Computed values

formula & case & functional & remark & result \\
\hline
amorphous phase of In-Ga-Zn-O with 10:1:1 cation stoichiometry & O atom (neighbours Ga at 1.88 Å (which has 4 O), In at 2.09 Å (5 O), In at 2.18 Å (5 O), In at 2.58 Å (6 O); 2.48 Å from the defect) at an O vacancy (charge +2; the missing O was bonded to 3 In; nearest metals In at 2.3 Å, In at 2.3 Å, In at 2.5 Å, In at 3.1 Å and In at 3.2 Å), spectral broadening 1 eV, measured ZnO peak used as the energy calibration standard & r2SCAN with half a core hole & not checked against measurements; a learned potential made the glass & O K-edge absorption cross section at the 1st of 3 peaks 0.87 Mb; O K-edge absorption cross section at the 2nd of 3 peaks 1.08 Mb; O K-edge XANES peak cross-section (peak 3 of 3) 0.43 Mb \\
amorphous phase of In-Ga-Zn-O with 5:1:3 cation stoichiometry & O atom (neighbours Zn at 2.06 Å (which has 5 O), In at 2.09 Å (5 O), In at 2.12 Å (6 O), In at 2.46 Å (5 O)), defect-free, melt-quenched sample 3, broadened by 1 eV, energy scale aligned to the experimental peak of ZnO & LAK with a full core hole on r2SCAN geometries & not checked against measurements; a learned potential made the glass & O K-edge absorption cross section at the 1st of 2 peaks 0.92 Mb; O K-edge absorption cross section at the 2nd of 2 peaks 0.74 Mb \\